* B$_3$CTa$_8$ (P422): DFT (PBEsol) bulk modulus 271 GPa
* TiNbSi4 (Amm2): PET-OMat-S (machine-learned potential) bulk modulus 144 GPa
* C$_3$GeSi$_4$Sn$_2$ (Cm): MACE-MPA-0 (machine-learned potential) (remark: doubtful: it relaxed to a cell whose proportions differ from the given one's by over 8%) bulk modulus 92 GPa
* B$_4$C$_4$LuY (P4/m): r2SCAN meta-GGA bulk modulus 188 GPa